DFT results

monoclinic Ca3P3N7 (space group #13) / G0W0@r²SCAN / calculated smallest vertical QP gap minus fundamental QP gap (G₀W₀ without e–h interaction): 0.12 eV